crystal	symmetry	case	theory	remark	result
a-InZnO (In:Zn = 2:1)	-	O atom (bonded to 3 In; 2.68 Å from the defect) at an O vacancy holding one H (charge +1; as H on metal; the missing O was bonded to 4 In; nearest metals In at 1.9 Å, In at 2.4 Å, In at 2.4 Å, In at 2.8 Å and Zn at 3.5 Å)	LAK on r2SCAN geometries	such values missed their lab check; a learned potential made the glass	quadrupole coupling C_Q of ¹⁷O 3.89 MHz
6-layer MoS₂ with the layer registry AbA/BcB/CaC/BcB/CaC/BcB	-	stacking sequence read from the bottom up, capital letters denote anions	HSE06 on r2SCAN+rVV10 geometries	not checked against measurements	calculated band gap 1.4 eV
orthorhombic hafnium oxide (HfO₂)	Pca2₁	(F_O + Ti_Hf) complex, charge 0, spin 1/2, on the O site with 3 Hf at a mean 2.10 Å, about C1 symmetry, nucleus: Hf with 7 O at 2.04 to 2.24 Å, 3.9 Å from the atom with the most spin	PBEsol on HSE06 geometries	hardly checked against measurements for such a metal; the electron may be partly the host's own; the isotropic part lacks core polarization	isotropic ¹⁷⁷Hf hyperfine coupling a 5.45 MHz; axial ¹⁷⁷Hf hyperfine coupling b (A∥ = a + 2b) 0.36 MHz
aq. H₂O₂ oxidation of InCl₂(H₂O)-SbH₂ (In-Sb bond, InSb cluster model)	-	3 further explicit waters, etchant at 1 mol/L, a second alternative to the lowest path found, multistep oxidation	ωB97M-V/C-PCM//B3LYP-D4	this method missed its lab check; rough, as a constrained structure stands in for a saddle; a closed shell was kept, though an open one is lower; probably too high, as this functional overestimates saddles with a long O-O bond; the metal has fewer neighbors than in many solids, so may react far more easily than its film; the metal may hold too few waters; ωB97M-V's barriers on metals are below measured ones	Gibbs energy barrier at 25 °C (largest rise from the reactants or any minimum reached first) 113.6 kJ/mol
the gas-phase oxidative addition RhCl3 + CH4 → RhH(CH3)Cl3	-	-	transition-state theory with Eckart tunneling on PBE0-D3(BJ)//ωB97X-D3(BJ)	the same calculation in ωB97M-V missed its lab check on rates; a ground state's spin is unsure; a lower saddle may exist; needs a change of spin, so may be far slower; may be far slower at low pressure; a path in another spin may be far faster	log10 of the rate constant in cm³ molecule⁻¹ s⁻¹ (100 °C, triplet path, high-pressure limit) -25.2; log10 of the rate constant in cm³ molecule⁻¹ s⁻¹ (200 °C, triplet path, high-pressure limit) -22.4; log10 of the rate constant in cm³ molecule⁻¹ s⁻¹ (300 °C, triplet path, high-pressure limit) -20.5; log10 of the rate constant in cm³ molecule⁻¹ s⁻¹ (400 °C, triplet path, high-pressure limit) -19.2
the aqueous conversion of [Hf(C6H8N3O2)(OH)3(H2O)] (capped octahedral, singlet, ligand bound by 1 amine N, 1 carboxyl O and 1 ring N, protonated at ring N) to [Hf(C6H8N3O2)(OH)3] (octahedral, singlet, ligand bound by 1 amine N, 1 carboxyl O and 1 ring N, protonated at ring N)	-	balanced by liquid water; ligand, in any protonation state: L-histidinate	LC-ωPBE-D3(BJ)/SMD//B3LYP-D4 with no outer waters	not checked against measurements	standard Gibbs energy change at 25 °C -25.3 kJ/mol
cubic chromium silicide (Cr₃Si)	Pm3̄n	randomly distributed Si_Cr substitutional defects, starting from ferromagnetic order, with defects on 8% of chromium positions, or 6.2 out of 100 sites in the crystal	GGA-PBEsol	-	root-mean-square displacement of the atoms from their lattice sites 0.04 Å; largest principal strain against the perfect crystal at equal volume (in any cell, uncertain by up to 2 points) 0.2 %
loss of CH₃ from adsorbed Ti(CH₃)Cl₃, giving TiCl₃* and CH₃*, on Al-terminated Al₃Ti(110) already carrying 3.6 CH₃CH(CH₂)CH₃ per nm²	-	slab area 1.4 × 10⁻¹⁴ cm² per cell	harmonic transition-state theory on r2SCAN+rVV10//rev-vdW-DF2	the same calculation in rev-vdW-DF2 missed its lab check on clean surfaces' barriers; the barrier may be too high, as the path starts above the reactants' lowest state; the layer rearranges into a higher form than its reference, and a lower one may exist; a lower path may have been missed; DFT didn't follow the whole path; may be too fast, as any rise to the separated fragments isn't counted	log10 of the forward rate constant in s⁻¹ (200 °C) -0.1; log10 of the forward rate constant in s⁻¹ (300 °C) 1.9; log10 of the forward rate constant in s⁻¹ (400 °C) 3.2; log10 of the reaction probability per collision from the gas (300 °C, if the layer doesn't block it) -10.0
reaction RhCp(CO)2* → RhCp(CO)* + CO* on Rh(211)	-	-	rev-vdW-DF2	this method missed its lab check; the path may not begin at the reactant's pose; it probably has a faster way to split	energy of the transition state relative to the gas-phase reactant -4.62 eV
gas-phase protolysis MoH2Cp2 + H2O2 → MoH(OOH)Cp2 + H2	-	-	PW6B95-D3(BJ)//ωB97X-D3(BJ)	the same calculation in ωB97M-V missed its lab check on activation energies	activation enthalpy at 298 K (from separated reactants, singlet path) 186.8 kJ/mol
SiO2 on 4H-SiC(11-20)	-	Si atom (bonded to 1 N at 1.76 Å, 1 O at 1.79 Å and 2 C at 1.80 to 1.82 Å; bonded to the added N; 0.9 Å into the 4H-SiC from the interface) at N on C's site with added H (charge +2; 0.5 Å into the 4H-SiC from the interface) in a stack	HSE06 ΔSCF	atoms' shifts narrowly missed their lab check; one small model of the interface; the frozen core made Si's shifts 12% too large in test molecules	core-level Si 2p binding-energy shift (relative to the same atom without the defect) 2.52 eV
the reaction Si3H8* → SiH3SiH2* + SiH3* on Si-terminated Mo3Si(110) precovered with 5.9 I per nm²	-	1.35 nm² cell	optB88-vdW//rev-vdW-DF2	the same calculation in rev-vdW-DF2 missed its lab check on clean surfaces' barriers; an adsorbed state may be short-lived; the layer rearranges into a higher form than its reference, and a lower one may exist; no saddle, and the path may rise further	energy of the proposed path's top above the separately adsorbed products 0.86 eV
one Pb atom on free-standing monolayer 1T-HfSe2 with one Se vacancy in the upper face	-	-	r2SCAN+rVV10	this method missed its lab check; may not be converged	energy relative to the free atom (at the transition state for passing through) 1.08 eV; energy relative to bulk Pb (at the transition state for passing through) 4.18 eV; energy relative to an adatom on the pristine sheet (at the transition state for passing through) 2.93 eV
a (100) superlattice of anatase TiO2 and SnO2	-	2 and 1 cation planes in turn, stress-free, space group Imma, the ideal anatase cell's axes	PBEsol on r2SCAN+rVV10 geometries	not checked against measurements	mean Born effective charge of Ti along a 5.85 e; mean Born effective charge of Ti along b 6.08 e; mean Born effective charge of Ti along c 5.53 e; mean Born effective charge of Sn along a 4.91 e; mean Born effective charge of Sn along b 4.15 e; mean Born effective charge of Sn along c 4.33 e
Ga₂O₃ with an amorphous structure	-	Ga atom (bonded to 6 O; 3.95 Å from the defect) at interstitial H (charge -1; as H on metal; nearest metals Ga at 1.5 Å, Ga at 2.4 Å, Ga at 3.1 Å, Ga at 3.2 Å and Ga at 3.3 Å)	LAK on r2SCAN geometries	such values missed their lab check; a learned potential made the glass; usually not the lowest form at this charge	quadrupole coupling C_Q of ⁷¹Ga 15.6 MHz
the reaction Al(CH3CH(CH2)CH3)Cl2* → AlCl2* + CH3CH(CH2)CH3* on Al/Cu-terminated η2-CuAl(001) (axes b < c < a)	-	-	harmonic transition-state theory on rev-vdW-DF2	this method missed its lab check on barriers	log10 of the forward rate constant in s⁻¹ (200 °C) 6.7; log10 of the forward rate constant in s⁻¹ (300 °C) 7.8; log10 of the forward rate constant in s⁻¹ (400 °C) 8.5; log10 of the backward rate constant in s⁻¹ (300 °C, per site at unit coverages) 9.8; log10 of the reaction probability per collision from the gas (300 °C) 0.0
YSi	Cmcm	randomly placed Y atoms on Si sites, 6.2 per 100 lattice sites, or 12% of the Si sites	r2SCAN on PBEsol geometries	-	density of states at the Fermi level 0.59 states/(eV atom)
Ge (Fd-3m) doped with 0.781 at.% substitutional Zn (3.4×10²⁰ cm⁻³)	-	neutral dopants in a periodic supercell, undoped r2SCAN lattice parameters, without SOC, CBM taken at L	TASK on r2SCAN geometries	not checked against measurements	number of free holes per dopant 2
tetragonal SiO₂	P4₂/mnm	rutile-type, [001] uniaxial tension, all other stress components relaxed	r²SCAN	-	transverse strain (along [100], at 15% tensile strain) -3.6 %
reaction Ru(EtCp)2* → Ru(EtCp)* + (EtCp)* on Ru(10-15) precovered with 5.9 O per nm²	-	slab area 1.69 × 10⁻¹⁴ cm² per cell	rev-vdW-DF2	this method missed its lab check on clean surfaces' barriers; the layer rearranges into a higher form than its reference, and a lower one may exist; an adsorbate's ring lies on the surface, and has nearly left its metal; an adsorbed state may be short-lived; the search may have missed a lower arrangement of the layer	activation barrier from the adsorbed reactant 0.51 eV
amorphous phase of In-Ga-Zn-O with 1:4:1 cation stoichiometry	-	Ga atom (bonded to 4 O; 2.44 Å from the defect) at interstitial H (charge -1; as a hydroxyl; nearest metals Ga at 2.4 Å, In at 2.7 Å, Ga at 3.0 Å, Ga at 3.3 Å and Ga at 3.4 Å)	r²SCAN	not checked against measurements; a learned potential made the glass; metals trap two of the electrons, and in HSE06 such forms are almost never as stable as charge +1; includes a lasting rearrangement of the glass; without the cell's charged background, about 0.2 eV higher per unit of positive charge; with the core hole its sign may differ	initial-state Ga 1s binding-energy shift (relative to its element's mean in the defect-free film) 0.07 eV; initial-state Ga 1s binding-energy shift (relative to the same atom without the defect) 0.60 eV
cubic Os-Al compound OsAl	Pm3̄m	isolated [111] wire in vacuum, 0.45 nm in diameter,, 6-atom Al₃Os₃ repeat unit	r²SCAN	-	share of the bulk's bonds lost in the ideal cut (bonds of up to 3.12 Å) 57 %; share of undercoordinated atoms in the ideal cut 100 %
bare AlN(10-10)	-	C atom (in C3H7O; bonded to 3 H and C; C-C 1.54 Å) of reacted iPrOH (split into C3H7O (on Al) and H (on N)), coverage 1.08 per nm²	PBEsol ΔSCF on r2SCAN+rVV10 geometries	not checked against measurements; other products may be lower	core-level C 1s binding-energy shift (relative to C bonded to 3 H and C in gaseous iPrOH, a mean over 2 such atoms) -1.06 eV
amorphous phase of In-Ga-Zn-O with 2:1:2 cation stoichiometry	-	O atom (bonded to 3 In; 3.08 Å from the defect) at an O vacancy holding two H (charge +2; as one H on metal and a hydroxyl; the missing O was bonded to 3 In and 1 Zn; nearest metals Zn at 1.9 Å, In at 2.1 Å, In at 2.2 Å, Ga at 3.7 Å and In at 3.8 Å)	r²SCAN	not checked against measurements; a learned potential made the glass; without the cell's charged background, about 0.2 eV higher per unit of positive charge; with the core hole its sign may differ	initial-state O 1s binding-energy shift (relative to its element's mean in the defect-free film) -0.46 eV; initial-state O 1s binding-energy shift (relative to the same atom without the defect) 0.13 eV